DFT results

Hf2TaS4Te2 (P3m1), V substituting for Ta, 1 in 4 by rVV10 (remark: doubtful) => DOS within ~0.4 eV of E_F 0.355 states/eV per atom, net spin magnetic moment per cell 2.763 Bohr magnetons, maximum local spin moment 1.847 Bohr magnetons
Yb2CN2O2 (P-3m1), Se dopant on a N site, on 1 of 8 sublattice sites by PET-OMat-S (machine-learned potential) => substitutional energy 3.9 eV
MnFeAl intermetallic (I4mm), (100) surface, 9.3 Å slab by PET-OMat-S (machine-learned potential) => surface energy γ 2.4 J m⁻²
PdSe6Br2 (P-1), neutral Se vacancy (site 2 of 3), 27-atom cell, from the pure elements by MACE-MPA-0+D3(BJ) (machine-learned potential) => formation enthalpy 1.0 eV
Hf2CSb (R-3m) by r²SCAN => lattice parameter a 3.436 angstrom, length of lattice vector c 20.66 angstrom
HgTeCl (P-1) by PET-OMAD-S+D3(BJ) (machine-learned potential) => Hill-averaged shear modulus G_H 9.59 GPa, Young's modulus (Voigt–Reuss–Hill average) 26.13 GPa, Poisson's ratio (Voigt–Reuss–Hill average) 0.362
Fe3Ge (Fm-3m), Mn substituting for Ge, 1 in 8 by r²SCAN => DOS within ~0.4 eV of E_F 0.759 states/eV per atom, degree of spin polarisation around E_F -47.13 %, net spin magnetic moment per cell 61.28 Bohr magnetons, maximum local spin moment 3.188 Bohr magnetons
Hf3Ti3GeSi2(10-10) surface (P-62m), 18.1 Å slab by r²SCAN => average nearest-neighbour interatomic distance 2.648 angstrom, distance between the top and bottom atomic planes of the slab 16.76 angstrom, minimum interatomic distance 2.553 angstrom
CsRb3Ir2Cl2Br10 (Pmm2) by r²SCAN => DOS within ~0.4 eV of E_F 0.535 states/eV per atom, degree of spin polarisation around E_F -53.33 %, maximum local spin moment 0.619 Bohr magnetons, energy of mixing ΔE_mix (reference states: Cs2IrClBr5 and Rb2IrClBr5, both in space group I4mm) 0.379 meV/atom
Sr2IrCuO6 (strontium iridium copper oxide) (I4/m), (100) surface, 5.3 Å slab by PBEsol+SOC (remark: not the ground state; doubtful: the gap is so narrow that the bands may be crossed or inverted) => calculated E_g 0.1 eV
Zr6Al2P (zirconium aluminum phosphide) (P31m), neutral Al-on-P antisite, 54-atom simulation cell, with respect to the elemental phases by r2SCAN+SOC (remark: doubtful: it includes the strain energy of another functional's geometry) => formation enthalpy 3.4 eV
HfGeSiN4 (Cm), neutral vacancy on the N sublattice (site 6 of 6), 28-atom host supercell by HSE => calculated largest spacing between adjacent energy levels near the Fermi level 0.369 eV, calculated gap between the highest occupied and lowest unoccupied levels 0.000 eV
Al6P2AsSb3 (P3m1), Sn dopant on a Sb site (site 1 of 3), on 1 of 12 sublattice sites by HSE (remark: doubtful: it includes the strain energy of another functional's geometry) => substitutional energy 1.3 eV
pyroxene CaZnGe2O6(001) surface, 7.9 Å slab by HISS => calculated E_g 5.5 eV
In5GaN4As2 (P1), P substituting for As (next to 1 Ga and 3 In), 1 in 4 by PET-OMAD-S (machine-learned potential) => substitutional energy -0.3 eV
TaMo3C2N2 (P-6m2), (11-20) surface, 4.3 Å film by GGA-PBEsol => calculated E_g 0.0 eV